NiSi2 (nickel disilicide) (space group Fm-3m), N(i) migration by PBEsol + harmonic transition-state theory on rescaled r²SCAN geometries and vibrations (remark: not checked against measurements) -> log10 diffusivity (m²/s, T = 100 °C) -10.0, log10 diffusivity (m²/s, T = 400 °C) -8.3, log10 diffusivity (m²/s, T = 800 °C) -7.7, Arrhenius activation energy Ea of diffusion at 400 °C 0.26 eV, log₁₀[D₀/(m² s⁻¹)] at 400 °C -6.3
Ti2N (space group P42/mnm), Br migration by the interstitial mechanism, in the fastest direction, along [001] by PBEsol + harmonic transition-state theory on rescaled r²SCAN geometries and vibrations (remark: not checked against measurements; the small cell strains the saddle, raising its energy; one saddle of the network is mostly a move of host atoms, with an assumed prefactor; rough, as the barrier is comparable to kT) -> log10 diffusivity (m²/s, T = 100 °C) -8.8, log10 diffusivity (m²/s, T = 400 °C) -8.2, log10 diffusivity (m²/s, T = 800 °C) -8.0, Arrhenius activation energy Ea of diffusion at 400 °C 0.10 eV, log₁₀[D₀/(m² s⁻¹)] at 400 °C -7.5
WC (tungsten carbide) (space group P-6m2), Cl(i) migration, Cl on the C site with that C atom displaced, slowest direction (nearly isotropic) by r²SCAN+rVV10 + harmonic transition-state theory on rescaled r²SCAN geometries and vibrations (remark: not checked against measurements; the small cell strains the interstitial, raising its energy; the small cell strains the saddle, raising its energy; a lower path may have been missed; most of the impurity would be trapped at vacancies, so a measured diffusivity would be lower) -> log10 diffusivity (m²/s, T = 100 °C) -73.1, log10 diffusivity (m²/s, T = 400 °C) -43.5, log10 diffusivity (m²/s, T = 800 °C) -29.9, Arrhenius activation energy Ea of diffusion at 400 °C 4.90 eV, log₁₀[D₀/(m² s⁻¹)] at 400 °C -6.8
Pt (space group Fm-3m), He migration by the interstitial mechanism by PBEsol + harmonic transition-state theory on rescaled r²SCAN geometries and vibrations (remark: not checked against measurements; run without spin, though r2SCAN would give the crystal moments; in at least one functional the barrier is too small to resolve; rough, as the barrier is comparable to kT; most of the impurity would be trapped at vacancies, so a measured diffusivity would be lower) -> log10 diffusivity (m²/s, T = 100 °C) -7.0, log10 diffusivity (m²/s, T = 400 °C) -6.9, log10 diffusivity (m²/s, T = 800 °C) -6.9, Arrhenius activation energy Ea of diffusion at 400 °C 0.01 eV, log₁₀[D₀/(m² s⁻¹)] at 400 °C -6.9